With DFT (PBE), we obtain for tetragonal HfZr$_4$O$_{10}$ [No. 87] (ε$_{biax}$ = +0.5% in the (100) plane) an energy relative to the unstrained cell of 0.775 meV/atom and a mean in-plane stress, positive in tension of 2.303 GPa.

Calculations on rhombohedral BaPbOS [No. 160] (uniaxial ε_[0001] = +2%, ε$_⊥$ = 0) with MACE-MPA-0 (machine-learned potential) yield an energy relative to the unstrained cell of 1.856 meV/atom and a uniaxial stress, positive in tension of 1.152 GPa.

Calculations on Sr2SeSO2 [Cc] (+1% biaxial strain in the (001) plane) with PET-MAD-S 1.6+D3(BJ) (machine-learned potential) yield an energy relative to the unstrained cell of 1.721 meV/atom and a mean in-plane stress, positive in tension of 1.211 GPa.

With WC, we obtain for InAlN2 [P3m1] (-4.5% uniaxial strain along [0001]) an energy relative to the unstrained cell of 22.53 meV/atom and a uniaxial stress, positive in tension of -11.66 GPa.